DFT results

| formula | symmetry | method | E_form [eV per atom] |
|---|---|---|---|
| Cu2GaSi | P4/mmm, no. 123 | r2SCAN meta-GGA | 0.13 |